TaCu (Cmcm)
functional: r2SCAN
DOS near E<sub>F</sub> (about ±0.2 eV): 0.640 states/eV per atom
average band velocity magnitude at E<sub>F</sub>: 4.298 10⁵ m/s
Drude plasma energy ħω_p averaged over directions: 5.091 eV
directionally averaged resistivity–mean free path product: 9.655 10⁻¹⁶ Ω m²

Ba4SrO5 (I4/m), +3.38% shear strain between [110] and [001]
functional: rigid-ion Morse (force field)
elastic strain energy: 1.333 meV atom⁻¹
shearing stress (τ): 0.631 GPa

cubic TiAgIn (#216)
functional: PBEsol+DMFT
calculated E<sub>g</sub>: 0.00 eV

orthorhombic Be<sub>4</sub>Te<sub>3</sub>Se (#38), +3% biaxial (010) strain at constant perpendicular cell length
functional: HISS
calculated E<sub>g</sub>: 2.83 eV

orthorhombic Cd<sub>2</sub>SnO<sub>4</sub> (#55), [001], [010] shear strain component = +2.4%
functional: r2SCAN
remark: without LO-TO splitting
ω<sub>max</sub>(Γ): 612 cm⁻¹

trigonal Sr<sub>3</sub>Ga<sub>3</sub>Ge<sub>2</sub>SbO<sub>14</sub> (#150)
functional: PBEsol
average volume per atom: 13.5 Å3/atom

tetragonal Ta<sub>4</sub>NiCo (#97)
functional: r2SCAN
formation enthalpy: -0.22 eV atom⁻¹

tetragonal BeCN<sub>2</sub> (#119), at 10 GPa
functional: G0W0+BSE
binding energy E<sub>b</sub> of the lowest-energy direct exciton: 1.030 eV
refractive index at 589 nm including excitonic effects: 1.921